At the r2SCAN+rVV10 level, a loss peak (mostly the Si-H stretch of SiH bonded to three Si; the higher in wavenumber of 2 such) in the infrared difference spectrum (after less before, reacting groups only, field normal to the surface, 20 cm-1 line width) of the step SiH2Cl* → SiH* + HCl(g) (at two bonded surface atoms (Si-SiH2Cl and Si-H)) on otherwise hydrogen-covered silicon (110) face (cell area 1.3 nm²) (remark: not checked against measurements; this method's intensities are noisy on Si and Ge, and weak ones by twofold or more; the product may have lower forms) shows a decrease in IR intensity per cell (single-line equivalent, matched by peak height) of 9.7 km/mol.
According to r2SCAN+rVV10, a loss peak (mostly the O-H stretch of OH bonded to Si; the lower in wavenumber of 2 such) in the infrared difference spectrum (after less before, reacting groups only, field normal to the surface, 20 cm-1 line width) of the step O-H* + SiCl4 → O-SiCl3* + HCl on amorphous SiO2 surface with 4.1 OH groups per nm² (cell area 1.5 nm²) (remark: not checked against measurements; one small patch, and a learned potential made the glass; the product may have lower forms) has a decrease in IR intensity per cell (single-line equivalent, matched by peak height) of 5.3 km/mol.